bare MgO(100), band of the Mg-N stretch of N bonded to two C and Mg (mixed with the skeletal bend at N bonded to two C and Mg; motion of the slab's own bonds; one mode per cell) at the reacting site after the step SiMe3(NMe2) → SiMe3* + NMe2*, 1.4 nm² cell by r²SCAN+rVV10 (remark: the product may have lower forms) -> average length of the stretching bonds 2.076 Å, longitudinal Cartesian force constant between the bonded atoms 5.3 eV/Å²
amorphous phase of In-Ga-Zn-O with 4:1:1 cation stoichiometry, O atom (bonded to 2 In and 1 Zn; 2.88 Å from the defect) at an O vacancy holding one H (charge -1; as H on metal; the missing O was bonded to 4 In; nearest metals In at 1.8 Å, In at 2.1 Å, In at 2.5 Å, In at 2.5 Å and Ga at 3.4 Å) by HSE06 on r²SCAN geometries (remark: such values missed their lab check; a learned potential made the glass; it may ionize in a larger cell; metals trap two of the electrons, and in HSE06 such forms are almost never as stable as charge +1) -> C_Q (e²qQ/h) of ¹⁷O 4.75 MHz
gaseous BrCl, name: bromine monochloride by binary-encounter-Bethe (BEB) theory on G0W0 levels//ωB97X-D3(BJ) (remark: not checked against measurements) -> total electron ionization cross section at 12 eV 0.250 Å², total electron ionization cross section at 15 eV 1.19 Å², total electron ionization cross section at 20 eV 3.15 Å², total electron ionization cross section at 30 eV 5.57 Å², total electron ionization cross section at 50 eV 7.35 Å², total electron ionization cross section at 70 eV 7.55 Å²
monoclinic HfO2 (P21/c), Si on Hf's site next to a vacancy of O, on the O site with 3 Hf neighbours at a mean 2.08 Å, net spin 1 μB at charge +1 and 0 μB at charge 0, in a metastable form at charge 0 by HSE06 (remark: one charge is never the lowest (negative U)) -> trap level E$_{t}$ − E$_{v}$ (0/+1) 4.54 eV, trap depth E$_{c}$ − E$_{t}$ (0/+1) 1.18 eV
Si-C bond oxidation of SiF$_{3}$-CH$_{2}$SiH$_{3}$ (cluster model for SiC or SiCO) by aqueous HO$_{2}$⁻, 1 M etchant, +3 explicit H2O, multi-step oxidation by r²SCAN-D4/SMD//B3LYP-D4 (remark: this method missed its lab check; the change with temperature is unreliable) -> log10 k (Eyring, per bond, k in s⁻¹, 80 °C, 1 M etchant) -0.1
gas-phase dissociative ionization e⁻ + Ta(vinyl)Cl4 → TaCl4⁺ + C2H3 + 2 e⁻ by CCSD(T)//ωB97X-D3(BJ) (remark: not checked against measurements) -> thermodynamic energy threshold E$_{thr}$ at 0 K 9.87 eV
the aqueous half-reaction [TiF(OH)4]⁻ + H2O + H⁺ + e⁻ ⇌ [TiF(OH)3(H2O)2]⁻ by r²SCAN-D4/SMD//B3LYP-D4 with no outer waters (remark: the same calculation in ωB97M-V/SMD missed its lab check; the method's mean absolute error on like measurements is 0.26 V) -> standard reduction potential vs. SHE -1.21 V
one additional Sn atom in an amorphous SiO$_{2}$ network carrying one OH group per six Si atoms, q = +1, E$_{F}$ = E$_{g}$/2 above the VBM, average of the lowest-energy sites of all cells by r²SCAN+rVV10 on r²SCAN geometries (remark: not checked against measurements; the glass is a bond-switching model) -> incorporation energy with respect to bulk Sn 1.54 eV, solution energy (atomic Sn reference) -1.85 eV
sinoite (N$_{2}$OSi$_{2}$), $\mathrm{F_{O}}$–$\mathrm{V_{N}}$ center, charge -1, C1 symmetry, atom: the defect's F, with 1 Si as neighbours by PBEsol at r²SCAN's lattice -> ω$_{E}$ (stiffest axis, all other atoms clamped) 540 cm⁻¹
Si (Fd-3m, no. 227), Hf_Si at the extrinsic Frank partial, Burgers vector 1/3⟨111⟩, line along ⟨110⟩, fault plane (111), core structure: 5/7 ring, with every atom fourfold, one defect per 15.4 Å of line by r²SCAN -> shortest interatomic distance from Hf in the bulk crystal (charge state 0) 2.58 Å, Lowdin charge of Hf, bulk defect in charge state 0 0.87 e, bulk defect relaxation volume (q = 0) 14.7 Å³
non-crystalline Ga-Zn oxide of metal composition Ga:Zn = 5:1, O atom (bonded to 3 Ga; 3.97 Å from the defect) at interstitial H (charge -1; as H on metal; nearest metals Ga at 1.5 Å, Zn at 2.0 Å, Ga at 3.0 Å, Ga at 3.3 Å and Ga at 3.3 Å) by HSE06 on r²SCAN geometries (remark: such values missed their lab check; a learned potential made the glass; usually not the lowest form at this charge; includes a lasting rearrangement of the glass) -> C_Q (e²qQ/h) of ¹⁷O 5.54 MHz
Cl-terminated Si$_{0.5}$Ge$_{0.5}$(100)-(2×1) with one Cl per dimer atom, etch step (*Si)SiCl3 → *SiCl + SiCl2(g) (SiCl2 leaving; once the site has reacted with 2 HCl), reactive Si, pre-reaction bond lengths Cl 2.04, Cl 2.04, Cl 2.04, Si 2.38 Å, 2.04 Å and 2.38 Å bonds broken, 1.22 nm² supercell by HSE06-D3(BJ)//r²SCAN+rVV10 with a ωB97M-V cluster correction (remark: not checked against measurements; includes the strain of a crowded layer; may include the relief of strain in an etched pit; one random arrangement of the alloy) -> energy change to the adsorbed products prior to desorption 1.10 eV
HfS$_{2}$ (P-3m1, no. 164), 1T, shear along [2-1-10] on (0001), with the other stress components fully relaxed by r²SCAN+rVV10 (remark: the indices depend on the axes' setting, which may be turned 180° about c from the usual one) -> gap between the layers (at 0% shear strain) 3.000 Å, gap between the layers (at 1.4% shear strain) 3.001 Å, gap between the layers (at 3.5% shear strain) 3.015 Å, gap between the layers (at 5.2% shear strain) 3.031 Å, gap between the layers (at 6.1% shear strain) 3.041 Å, gap between the layers (at 7% shear strain) 3.052 Å
transition state for conversion of AlH(CH$_{3}$)$_{2}$ and PH$_{3}$ into AlH(CH$_{3}$)(PH$_{2}$) and CH$_{4}$ by homogeneous vapor-phase protonolysis, singlet PES by ωB97X-D3(BJ) -> distance between the Al and C atoms of the bond being broken 2.10 Å, order of the breaking aluminum-carbon bond from Mayer analysis 0.67, distance between the H and P atoms of the bond being broken 1.77 Å, order of the breaking hydrogen-phosphorus bond from Mayer analysis 0.45, Al-P distance (forming bond) 2.49 Å, Mayer bond order between the bond-forming Al and P atoms 0.54
TiSi (Pnma), Fe on Si's site by PBEsol on r²SCAN geometries (remark: not checked against measurements) -> defect formation energy of dissolved Fe, chemical potentials fixed by bulk Fe and bulk Si 1.67 eV
zinc-blende ZnS (F-43m), Te on S's site, with the pure elements as reservoirs by rev-vdW-DF2 with HSE06 band edges (remark: not checked against measurements) -> formation energy with the Fermi level at midgap 1.44 eV, preferred defect charge q with the electron chemical potential at mid-gap 0.00 e
additional Ar atom in a-Ta$_{36}$Si$_{14}$N$_{50}$, mean over sampled cells, zero-point vibrations neglected by r²SCAN (remark: not checked against measurements; one hop may have a higher saddle; the glass itself settled at a site, which makes this unsure; the chain of hops may not join up in DFT; leaves out a cell with no converged saddle; for H in metallic glasses such barriers are mostly above the measured ones; a learned potential made the glass) -> activation energy of the diffusion coefficient 4.98 eV
α-cristobalite SiO2(101) with 4.9 single silanols per nm², C atom (in C4H13N2OSi; bonded to 3 H and N; one of 4 alike) of the adsorbed product of the step O-SiH(NMe2)2* + H2O2 → O-Si(NMe2)2(OH)* + H2O (earlier: SiH(NMe2)3 binds at O-H and loses NMe2 as HNMe2), coverage 0.61 per nm² by PBEsol ΔSCF on r²SCAN+rVV10 geometries (remark: its lab check passed, but had no case like this; the product may have lower forms) -> C 1s binding energy (referenced to the vacuum level of the adsorbate-free surface, calibrated to one measured line) 291.31 eV
MgZnSe2 (P-4m2), Ru on Zn's site, an ordered alloy by HSE06 -> highest stable defect charge state 2 e, lowest stable charge state q -1 e
Ta on the Al site at the Σ3 (111)[1-10] symmetric tilt grain boundary of CsCl-type RuAl, 1.62 solute atoms/nm² by LAK + Landauer transport (remark: the same calculation in r2SCAN missed its lab check on pure metals' clean boundaries; the solute hardly binds there; the solute's site lies off the boundary plane; may not be converged) -> segregation-induced change in GB specific resistance -0.1 fΩ m², RA 1.43 fΩ m², average probability of electron reflection 66.5 %, ballistic Landauer conductance per unit area 0.4642 ×10¹⁵ S/m²
supported Rh_5 cluster on bare m-WO$_{3}$(001), lowest-energy isomer identified, without surface reaction by PBEsol (remark: the same calculation in r2SCAN+rVV10 missed its lab check) -> binding energy per atom relative to isolated adatoms (positive = bound) 0.85 eV, energy to remove one atom from the cluster as an isolated adatom 2.10 eV, energy per atom relative to the bulk metal 1.91 eV, mean adsorption energy per atom relative to free atoms (positive = exothermic) 4.77 eV, splitting energy into 3-atom + 2-atom adsorbed clusters 3.15 eV
MgZnO$_{2}$ (space group 26, Pmc2₁) with an Hf concentration of 6.6×10²⁰ cm⁻³ on Zn sites (3.12% of them), ordered alloy, neutral dopants in a periodic supercell, undoped r2SCAN lattice parameters, without SOC by TASK on r²SCAN geometries (remark: not checked against measurements) -> ΔE$_{VBM}$ (doped minus undoped, host cores aligned) -0.013 eV, Bloch spectral weight of the VB edge 88 %, Hf character of the VBM 0.0 %
InAs (110) surface, otherwise clean, reaction C2H5* → H* + C2H4(g) (β-hydride elimination; the group's β H atom goes to a surface As atom that is three or more bonds from its site) at two bonded surface atoms (In-C2H5 and bare As), slab model with a 1.57 nm² lateral cell by transition-state theory on HSE06-D3(BJ)//r²SCAN+rVV10 (remark: not checked against measurements) -> decadic logarithm of the kinetic constant in 1/s from the starting configuration of the reaction path at 400 °C 3.0, decadic logarithm of the kinetic constant in 1/s from the starting configuration of the reaction path at 550 °C 4.8, decadic logarithm of the kinetic constant in 1/s from the starting configuration of the reaction path at 700 °C 6.0
amorphous phase of In-Ga-Zn-O with 1:3:6 cation stoichiometry, O atom (bonded to 1 Ga and 3 Zn; 3.10 Å from the defect) at an O vacancy (charge +2; the missing O was bonded to 1 Ga and 2 Zn; nearest metals Zn at 2.3 Å, Zn at 2.4 Å, Ga at 2.5 Å, Zn at 2.9 Å and Ga at 3.0 Å) by HSE06 on r²SCAN geometries (remark: such values missed their lab check; a learned potential made the glass) -> C_Q (e²qQ/h) of ¹⁷O -2.48 MHz